Calculated properties

compound, case, method, remark, result
process CH3C(O)OOH + SiH(GeH3)(SiH3)2 → CH3COOH + SiH(SiH3)2(OGeH3) in the aqueous phase, "non-ionized species at 1 mol·L⁻¹ in pure water, solvent not modeled explicitly", DLPNO-CCSD(T)/CBS//B3LYP-D4 plus ωB97M-V/SMD solvation, checked against only a few measurements, Gibbs energy of reaction at 25 °C -409.6 kJ/mol
SiCl3N(C(CH3)(NCH(CH3)2))(CH(CH3)2)* dissociation on Si-terminated CoSi2(111) (forming SiCl2N(C(CH3)(NCH(CH3)2))(CH(CH3)2)* + Cl*), -, rev-vdW-DF2, this method missed its lab check, energy of the transition state relative to the gas-phase reactant 0.75 eV
bond scission of adsorbed MoOBr3 that gives MoOBr2* and Br* on molybdenum (110), -, r2SCAN+rVV10//rev-vdW-DF2, the same calculation in rev-vdW-DF2 missed its lab check; further bonds break past the saddle, activation barrier from the adsorbed reactant 0.13 eV
reaction [Ga(C2H4NO2)(H2O)4]²⁺ ⇌ [Ga(C2H4NO2)(OH)(H2O)3]⁺ + H⁺ in aqueous solution, "ligand, in any protonation state: glycinate", ωB97M-V/SMD//B3LYP-D4 with 12 explicit outer waters, this method missed its lab check; the method's mean absolute error on like measurements is 1.6 log units, pKa at 25 °C 1.3; standard Gibbs energy of reaction at 25 °C 7.7 kJ/mol